Computed values

Within TASK, interstitial H near the interface of amorphous Al2O3 on amorphous SiO2 (3.6 Å into the amorphous SiO2 from interface 2, bonded to 1 O at charge +1, bonded to 1 Si at charge -1) (remark: one site in one model; the same calculation in HSE06 missed its lab check) is found to have an Et − Ev (+1/-1), a-Al₂O₃ of 3.30 eV. Within HSE06+rVV10 on r2SCAN+rVV10 geometries, Mo adatom on freestanding pristine 1H-MoS₂ monolayer, biaxially stretched by 4% (remark: the same calculation in r2SCAN+rVV10 missed its lab check) is found to have a binding energy at the global-minimum site with respect to the free atom, positive if bound of 3.29 eV. an isolated Br⁰–Ag⁰ atom pair (most stable electronic state found, plus sign indicates excess positive charge on the Ag side) was studied in scalar-relativistic r2SCAN, where its electric dipole moment at an internuclear distance of 0.7 Å equals 0.90 D, its electric dipole moment at an internuclear distance of 0.8 Å equals -0.87 D, its electric dipole moment at an internuclear distance of 0.9 Å equals -1.01 D, its electric dipole moment at an internuclear distance of 1 Å equals -0.16 D, its electric dipole moment at an internuclear distance of 1.1 Å equals 0.66 D and its electric dipole moment at an internuclear distance of 1.2 Å equals 1.32 D. The reaction N-H* + TiCl4 → N-TiCl3* + HCl at a full inhibitor layer of acetylacetone (enol) (bound by Hacac + NH2* → C5H7O2* + NH3; 3.4 per nm²), less one molecule per cell, on amorphous Si₃N₄ surface with 4.3 NH₂ nm⁻² and 4.3 NH nm⁻² (simulation cell cross-section 1.16 nm²) was studied in rev-vdW-DF2//r2SCAN+rVV10 (remark: not checked against measurements; its edge-sharing tetrahedra may be unusually reactive; one patch of a glass that a learned potential made; the slab has a lower form), where its ETS relative to the separated reactants equals 1.19 eV, its Ea from the adsorbed state equals 2.13 eV, its E(adsorbed products) − E(separated reactants) equals 1.04 eV and its reaction energy between isolated reactants and isolated products equals 0.68 eV. an isolated pair of neutral Sr and Xe atoms (lowest electronic state found, relative to the separate atoms) was studied in scalar-relativistic LDA (remark: not checked against measurements), where its potential energy of interaction with the atoms 2.4 Å apart equals 2.686 eV, its potential energy of interaction with the atoms 2.6 Å apart equals 1.398 eV, its potential energy of interaction with the atoms 2.8 Å apart equals 0.736 eV, its potential energy of interaction with the atoms 3 Å apart equals 0.390 eV, its potential energy of interaction with the atoms 3.25 Å apart equals 0.167 eV and its potential energy of interaction with the atoms 3.5 Å apart equals 0.052 eV. Within r2SCAN+rVV10//rev-vdW-DF2, dissociation of adsorbed CH₃CHCH₂ into CH₂CHCH₂* and H* on Al-terminated θ-CuAl₂(001) (remark: not checked against measurements) is found to have a reaction energy at infinite separation of the adsorbed species of 0.37 eV. surface decomposition of CH₃Cl* to CH₃* + Cl* on the Si termination of CoSi₂(111) was studied in r2SCAN+rVV10//rev-vdW-DF2 (remark: not checked against measurements), where its reaction energy at infinite separation of the adsorbed species equals -1.73 eV. the loss of one H atom from adsorbed CH₃NH₂ to the Mo(110) surface, leaving CH₂NH₂* and H* was studied in optB88-vdW//rev-vdW-DF2 (remark: the same calculation in rev-vdW-DF2 missed its lab check), where its activation energy (Ea) relative to the adsorbed reactant state equals 0.78 eV and its energy of the activated complex relative to the reactant in the gas phase equals -0.52 eV. the gas-phase dissociative electron attachment e⁻ + WO2(OEt)2 → WO2(OEt) + OEt⁻ was studied in PBE0-D3(BJ)//ωB97X-D3(BJ) (remark: not checked against measurements), where its thermochemical onset at 0 K equals 3.02 eV. Within transition-state theory on r2SCAN+rVV10, the reaction SiHCl3(g) → SiHCl2* + Cl* (dissociative adsorption) at the two atoms of one dimer (bare Si and bare Si) on Si(001)-(2×1):H with one Sb atom in the nearest like top-layer position not directly bonded to the reaction site, which is itself not part of the H coverage (bare Sb (no H), cell area 2.36 nm²) (remark: this method missed its lab check on barriers) is found to have a log10 of the gas-surface reaction rate in s⁻¹ per free site at a reactant gas pressure of 1 Torr and 400 °C of 2.1, a log10 of the gas-surface reaction rate in s⁻¹ per free site at a reactant gas pressure of 1 Torr and 600 °C of 2.0, a log10 of the gas-surface reaction rate in s⁻¹ per free site at a reactant gas pressure of 1 Torr and 800 °C of 1.9, a log10 of the gas-surface reaction rate in s⁻¹ per free site at a reactant gas pressure of 1 Torr and 1000 °C of 1.9, a common logarithm of the rate constant in s⁻¹ for the adsorbed reactant to cross the barrier at 400 °C of 10.5 and a common logarithm of the rate constant in s⁻¹ for the adsorbed reactant to cross the barrier at 600 °C of 10.8. Within PBEsol, RuAl (Pm-3m) (in shear on (001) along [100], other stresses relaxed) (remark: past the first instability in r2SCAN) is found to have a true shear stress at a shear strain of 17.5% of 19.7 GPa, a true shear stress at a shear strain of 21% of 21.7 GPa, a true shear stress at a shear strain of 24.5% of 23.0 GPa, a true shear stress at a shear strain of 28% of 23.5 GPa, a true shear stress at a shear strain of 28.9% of 23.5 GPa and a true shear stress at a shear strain of 29.8% of 23.5 GPa. Within CCSD(T)//ωB97X-D3(BJ), the gas-phase dissociative electron attachment e⁻ + AlMe2(SiH3) → AlMe2 + SiH3⁻ (remark: not checked against measurements) is found to have a thermochemical onset at 0 K of 1.67 eV. Within optB88-vdW//rev-vdW-DF2, the decomposition of surface-bound CH₃CH₂OH to surface-bound CH₂CH₂OH and H on Rh(111) with 6.0 coadsorbed Cl atoms per nm² (cell cross-section 1.01 nm^2) (remark: not checked against measurements) is found to have a reaction energy at infinite separation of the adsorbed species of 0.42 eV. Within HSE06-D3(BJ)//r2SCAN+rVV10, the reaction HfCl4 → HfCl3* + Cl* at a full inhibitor layer of acetylacetone (enol) (bound by Hacac + OH* → C5H7O2* + H2O; 2.8 per nm²) on Cu₂O(100) surface bearing 5.6 bridging OH groups per nm², representing the native oxide of copper (simulation cell cross-section 1.43 nm²) (remark: not checked against measurements; in the adsorbed product the ligand only bridges to the surface) is found to have an E(adsorbed products) − E(separated reactants) of -0.82 eV. Within harmonic transition-state theory on r2SCAN+rVV10//rev-vdW-DF2, the reaction CO₂(a) → CO(a) + O(a) on RhSi(011) in the MnP structure with Si termination (axes b < a < c) (remark: the same calculation in rev-vdW-DF2 missed its lab check on barriers) is found to have a log10 kf(200 °C) in s⁻¹ of 6.2, a log10 kf(300 °C) in s⁻¹ of 7.5, a log10 kf(400 °C) in s⁻¹ of 8.4, a lg(k_rev/s⁻¹) at 300 °C, site-normalised, unit coverages of 11.1 and a log10 of the probability of reaction per surface impingement from the gas at 300 °C of -1.0. An inhibitor layer of butanethiol (bound by BuSH + Cl* → C4H9S* + HCl) on Si(100)-2×1:Cl, with a single Cl on every dimer atom (simulation cell cross-section 1.18 nm²) was studied in rev-vdW-DF2//r2SCAN+rVV10 (remark: r2SCAN+rVV10 missed its lab check on layers' densities and losses; the full layer is unfavourable at 200 °C and 100 Pa; this layer may not form), where its saturation coverage, until sites run out or further molecules gain over 0.5 eV less than the first equals 6.8 molecules per nm². An O atom (bonded to 1 In, 1 Ga and 1 Zn; to 2 In, 1 Ga and 1 Zn without the defect; 2.43 Å from the defect) at an O vacancy holding one H (charge -1; as H on metal; the missing O was bonded to 1 In, 1 Ga and 2 Zn; nearest metals In at 1.7 Å, In at 2.1 Å, Zn at 2.2 Å, Ga at 2.7 Å and Zn at 3.2 Å) in non-crystalline In–Ga–Zn oxide with [In]:[Ga]:[Zn] = 1:1:2 was studied in r2SCAN (remark: such values missed their lab check; a learned potential made the glass; metals trap two of the electrons, and in HSE06 such forms are almost never as stable as charge +1; includes a lasting rearrangement of the glass), where its C_Q (e²qQ/h) of ¹⁷O equals 4.44 MHz and its quadrupolar asymmetry parameter ηQ equals 0.54. Cr on In's site in bixbyite In2O3 (Ia-3) (charge +1, spin 1, on the In site with 6 O at a mean 2.19 Å, about C2 symmetry, nucleus: In with 6 O at 2.16 to 2.30 Å, 3.79 Å from the atom with the most spin, mean of 2 alike) was studied in r2SCAN on HSE06 geometries (remark: the isotropic part lacks core polarization), where its Fermi contact hyperfine parameter a of ¹¹⁵In equals 13.3 MHz and its ¹¹⁵In dipolar hyperfine coupling T (A∥ = A_iso + 2T) equals 0.49 MHz. Within PBE0-D3(BJ) on r2SCAN+rVV10 geometries, the reaction Si-N + CH3OH → Si-OCH3 + H-N of one molecule with one Si-N bond in SiN:H (amorphous, H content 20 at.%, model Si₄₄N₆₂H₂₆) (one typical reaction site, bond length 1.76 Å, first shell of the attacked Si: 4 N, of the leaving N: 1 H and 2 Si at 103° and 121° to the bond) (remark: the same calculation in r2SCAN+rVV10 missed its lab check on reaction energies; the glass is a bond-switching model; the attacked bond doesn't fully break) is found to have an energy of the product minus that of the free molecule plus the empty glass of 1.73 eV. A Zn atom (bonded to 3 O; to 4 O without the defect; 2.52 Å from the defect) at an O vacancy holding one H (charge +1; as H on metal; the missing O was bonded to 1 In and 3 Zn; nearest metals Zn at 1.9 Å, Zn at 1.9 Å, Zn at 2.5 Å, In at 2.7 Å and In at 3.3 Å) in amorphous InZnO_x (In/Zn = 1/3) was studied in r2SCAN (remark: not checked against measurements; a learned potential made the glass; the structure isn't a minimum in HSE06; without the cell's charged background, about 0.2 eV higher per unit of positive charge; with the core hole its sign may differ), where its initial-state Zn 1s core-level shift (CLS) from the mean Zn binding energy in the defect-free film equals 0.91 eV and its defect-induced initial-state shift in the Zn 1s binding energy of the same atom equals 0.81 eV. the reaction Mo(OH)Cl4* → MoCl4* + OH* on Si-terminated hexagonal MoSi2(10-11) was studied in rev-vdW-DF2 (remark: this method missed its lab check; the surface itself rearranges), where its activation energy (Ea) relative to the adsorbed reactant state equals 0.73 eV. An O atom (bonded to 1 Ga and 2 Zn; to 1 Ga and 3 Zn without the defect; 3.52 Å from the defect) at an O vacancy holding two H (charge +2; as one H on metal and a hydroxyl; the missing O was bonded to 1 Ga and 3 Zn; nearest metals Ga at 1.7 Å, Zn at 2.0 Å, Zn at 2.1 Å, Zn at 2.4 Å and Ga at 3.3 Å) in non-crystalline In–Ga–Zn oxide with [In]:[Ga]:[Zn] = 1:3:6 was studied in HSE06 on r2SCAN geometries (remark: such values missed their lab check; a learned potential made the glass; includes a lasting rearrangement of the glass), where its C_Q (e²qQ/h) of ¹⁷O equals 4.69 MHz. Within LDA, bilayer HfS₂ (antiparallel, midway between AbC AcB and AbC BaC) (stacking sequence read from the bottom up, capital letters denote anions) (remark: not checked against measurements) is found to have a total energy relative to the AbC AcB stacking of 10.53 meV per unit cell and a distance from the top atomic plane of the lower layer to the bottom atomic plane of the upper layer of 2.977 Å. Within r2SCAN-D4//ωB97X-D3(BJ), the dissociation of an isolated SiHClI molecule into SiHI and Cl⁻ upon capture of a free electron (remark: not checked against measurements) is found to have a thermochemical onset at 0 K of 0.05 eV.